Computed values

platinum gallium telluride Pt₂Ga₂Te₅ [#156] / r2SCAN+rVV10 / mean atomic volume 26 Å^3/atom
MgBeSiC2 [P3m1] / the RPA on formation and cohesion (on r2SCAN's orbitals) / ACFDT-RPA formation energy -0.21 eV/atom / atomisation energy per atom within the random phase approximation (RPA) 4.85 eV/atom
rhombohedral bismuth ferrite / HSE06 / calculated smallest direct band-gap energy E_g,dir 3.57 eV / ρ 8.27 g/cm3 / decomposition energy (negative if stable) 25 meV atom⁻¹; vs measured: density = 8.38 g/cm³ (bulk)
vanadium manganese carbide V₂Mn₂C₃ [#166] / r²SCAN / largest local moment 1.74 μB / magnetization 0.00 T / spin polarization ratio at the Fermi energy (absolute value) 0.00 % / magnetic energy difference ΔE = E_other − E_FM (lowest-energy other order) -38.8 meV per magnetic atom
silver titanium vanadium oxide AgTiVO₅ [#2] / r2SCAN+rVV10 / mean atomic volume 12 Å^3/atom
rhodium zinc antimonide RhZn₃Sb₃ [#162] / r2SCAN+rVV10 / ρ 7.43 g/cm3 / decomposition energy (negative if stable) 307 meV atom⁻¹ / cohesive energy (E_coh) 2.71 eV/atom / density of states at the Fermi energy 0.43 per eV per atom
Ba₂GeSiP₄ [#92] / r²SCAN / ρ 4.07 g/cm3 / decomposition energy (negative if stable) 24 meV atom⁻¹ / cohesive energy (E_coh) 4.09 eV/atom
cesium platinum arsenide Cs₂PtAs₂ [#63] / r²SCAN / bulk modulus K 19 GPa
MnCrOF₂ [#10] / r2SCAN+U / ρ 4.42 g/cm3 / decomposition energy (negative if stable) 102 meV atom⁻¹
neodymium nickel antimonide NdNiSb [#216], (110) surface plane, treated as non-magnetic / r²SCAN / surface energy 1.2 J m-2
Na₂Ti₇V₂TcO₂₂ [#148] / r2SCAN+U / mean atomic volume 11 Å^3/atom
rubidium barium mercury antimonide RbBaHgSb [#129], donors: 5, acceptors: 5, bias: 0.3 / HSE06 with spin-orbit coupling, on the junction's k-mesh / calculated E_g of the junction material (with SOC) 1.09 eV
FrNdCdPo₃ [#63], (041) surface plane / r2SCAN+rVV10 / surface energy 0.4 J m-2
AlGe3MoN5 [P63mc] / r²SCAN / ΔH_f -0.4 eV/atom
Ti-V-Al compound Ti₂V₁₁Al₃ [#221] / r²SCAN / bulk modulus K 141 GPa
scandium iron silicide Sc₂Fe₃Si₃ [#63] / r²SCAN / largest local moment 2.51 μB / magnetization 0.00 T / spin polarization ratio at the Fermi energy (absolute value) 0.00 % / magnetic energy difference ΔE = E_other − E_FM (lowest-energy other order) -20 meV per magnetic atom
YScO2 [R-3m], (0001) surface / r²SCAN / surface energy 1.3 J m-2
magnesium palladium carbide MgPdC [#123] / r²SCAN / mean atomic volume 14 Å^3/atom
gold vanadium chloride AuVCl₆ [#2] / r2SCAN+U+rVV10 / calculated smallest direct band-gap energy E_g,dir 1.21 eV
Li₂Ca₉Ni₂Pd₅N₄ [#25], double counting: fixed, bands: pbesol, kelvin: 600 / PBEsol+DMFT at 600 K with a fixed double counting / proportion of states on the magnetic ions at the poorer edge of the DMFT band gap, defined as 0 if the gap is absent or set by a broad band 0.00 %
hafnium zirconium carbide Hf₆Zr₂C [#164], treated as non-magnetic / r²SCAN / mean atomic volume 21 Å^3/atom
SiB₂₀P₂₀ [#109] / r²SCAN / ΔH_f -0.5 eV/atom
Fe-Pd compound FePd₆ [#12] / r²SCAN / ΔH_f -0.1 eV/atom
Bi4Fe2O9 [P1] / r2SCAN+rVV10 / modulus of rigidity (G) 28 GPa / Young modulus 73 GPa
lanthanum aluminum tungsten nitride La₂AlWN₅ [#46] / r2SCAN+rVV10 / mean atomic volume 13 Å^3/atom
sodium hafnium tungsten oxide Na₃HfWO₅ [#12] / r2SCAN+U / ΔH_f -2.4 eV/atom
InSbO₃ [#148] / r2SCAN+rVV10 / ΔH_f -1.6 eV/atom
barium phosphide Ba₂P [#139] / r2SCAN+rVV10 / ΔH_f -1.0 eV/atom
Cd4AlPTe4 [P21] / r2SCAN+rVV10 / calculated smallest direct band-gap energy E_g,dir 1.29 eV
cadmium scandium sulfide CdSc₂S₄ [#63] / r²SCAN / net magnetization 0.0 μ_B/atom
MgCN2 [I-42d] / r2SCAN+rVV10 / ΔH_f -0.7 eV/atom; vs measured: MgCN2 (R-3m): formation enthalpy = -252.3 kJ/mol
BiInNbTe5 [P1] / r2SCAN+rVV10 (remark: the magnetic order is undecided) / net magnetization 0.1 μ_B/atom